Simulation summary

| Compound | System | Functional | Remark | ¹⁷O NMR quadrupolar coupling parameter C_Q [MHz] |
|---|---|---|---|---|
| amorphous InGaZnO4 | O atom (bonded to 2 In, 1 Ga and 1 Zn; 3.39 Å from the defect) at interstitial H (charge -1; as a hydroxyl; nearest metals Zn at 2.6 Å, Ga at 2.7 Å, In at 2.7 Å, Zn at 2.8 Å and Ga at 2.8 Å) | LAK on r2SCAN geometries | such values missed their lab check; a learned potential made the glass; metals trap two of the electrons, and in HSE06 such forms are almost never as stable as charge +1 | -2.57 |